Q: What does DFT (PBEsol) give for substitutional ruthenium on the iridium site (Ru_Ir) (next to 12 Ir) in cubic Ir₇Ni (space group Fm-3m) (1 out of 28)?
A: The D(E) averaged from about 0.4 eV below to about 0.4 eV above EF is 1.115 states/eV per atom, the spin polarisation of the electronic states near the Fermi level is 0.67 %, the M_tot per cell is 8.231 μ_B and the maximum site-projected spin moment is 0.878 μ_B.

Task: estimate the GAM result for a neutral boron vacancy (V_B) in orthorhombic SrIr₂B₂ (space group Fddd) (30 atoms per supercell).
Answer: D(E) averaged from about 0.4 eV below to about 0.4 eV above EF 0.253 states/eV per atom